Calculated properties

SiI(CH3)3* → SiI(CH3)2* + CH3* on Mo(110) | optB88-vdW//rev-vdW-DF2 (remark: not checked against measurements) | reaction energy with each species adsorbed separately: 0.76 eV
gas-phase dissociative ionization e⁻ + GeCl4(py) → GeCl4⁺ + pyridine + 2 e⁻, py: pyridine | PBE0-D3(BJ)//ωB97X-D3(BJ) (remark: not checked against measurements) | thermochemical threshold E_th(0 K): 11.32 eV
gaseous TaCl2Br, name: bromodichlorotantalum | ωB97X-D3(BJ) (remark: a ground state's spin is unsure) | Ta Hirshfeld charge: 0.45 e | charge on each chlorine atom by Hirshfeld partitioning: -0.14 e | Br Hirshfeld charge: -0.17 e | unpaired spin population on tantalum from Hirshfeld analysis: 1.81 | Hirshfeld spin population per Cl atom: 0.04 | unpaired spin population on bromine from Hirshfeld analysis: 0.12
wurtzite AlN containing 16.7 at.% scandium relative to total cations, (0001) film at +2% biaxial strain, one quasi-random Al40Sc8N48 cell, uniform polarization reversal through the layered hexagonal structure | LDA (remark: not checked against measurements) | polarization reversal barrier: 153.2 meV per formula unit | reaction energy of polarization switching, E_final − E_initial, without dopant rearrangement: 0.7 meV per formula unit
previously adsorbate-free (-111) face of monoclinic-phase ZrO2 in which 0.8 oxygen atoms per nm² have been exchanged for sulfur, 1.33 nm² cell | r²SCAN+rVV10 | pre-modification mean Bader charge of surface Zr that becomes bonded to 1 added S: 2.65 e | mean atoms-in-molecules (AIM) Bader charge after the modification for surface Zr having 1 added S in its coordination shell: 2.59 e | average initial length of the Zr–O back bonds left unbroken by the modification, for surface Zr atoms that bond to 1 added S: 2.123 Å | mean Zr–O back-bond length after modification, intact back bonds of surface Zr bonded to 1 added S: 2.114 Å
O vacancy with one extra N atom near the interface between (001)-oriented bixbyite In2O3 and an amorphous Al2O3 overlayer, 0.1 Å into the amorphous Al2O3 from interface 1 | r2SCAN (remark: one site in one model; includes a wider rearrangement of the stack; the same calculation in HSE06 missed its lab check) | ε(+3/+2) relative to the valence band maximum of bixbyite In2O3: 0.71 eV | ε(+2/-1) relative to the valence band maximum of bixbyite In2O3: 1.49 eV
Mg/O co-substituted zinc-blende AlN with cation-site Mg and anion-site O fractions of 2.08% and 2.08% respectively, stress-free, one quasi-random Al47MgN47O cell | PBEsol (remark: not checked against measurements) | lattice constant a: 4.381 Å
amorphous InZnO_x (In/Zn = 1/3), O atom (neighbours Zn at 1.94 Å (which has 4 O), Zn at 1.96 Å (3 O), Zn at 2.16 Å (5 O), In at 2.27 Å (6 O); 2.52 Å from the defect) at an O vacancy (charge +2; the missing O was bonded to 1 In and 3 Zn; nearest metals Zn at 2.1 Å, In at 2.2 Å, Zn at 2.3 Å, Zn at 2.4 Å and In at 3.4 Å) | r²SCAN with a full core hole (remark: such values missed their lab check; a learned potential made the glass; includes a lasting rearrangement of the glass) | chemical shift of the O K absorption edge onset vs. the same atom with the defect absent: -0.01 eV | shift in the center of gravity of the O K-edge absorption relative to the same atom without the defect: -0.20 eV
reaction Co(Me-amd)* + H* → Co* + HMe-amd* on Co(0001), HMe-amd: N,N'-dimethylacetamidine, Me-amd: N,N'-dimethylacetamidinate | RPBE//rev-vdW-DF2 (remark: the saddle is only one stage's, and another may be higher; DFT didn't follow the whole path) | E_TS − E_IS, with the reactants adsorbed separately as the initial state: 1.98 eV
wurtzite GaN (P63mc), interstitial Ag | DD-RSH-CAM (remark: a lower state may be missing; a further charge may be stable; this method missed its lab check) | most positive stable charge state: 1 e | lower end of the stable charge-state range: 0.00 e
initially bare Ir(111), after adsorbing 11.8 S per nm², 0.76 nm² cell | r²SCAN+rVV10 (remark: a rebuilt layer, which a real surface needn't reach) | no. of broken back bonds (whole cell): 15
S substituting for Si at the (011) twin boundary in MnP-type NiSi, substituting for Si 2.0 Å from the boundary plane, one solute atom per 0.66 nm² | r2SCAN (remark: not checked against measurements) | segregation energy from substitutional solution in the NiSi bulk (negative when the solute is bound): -0.22 eV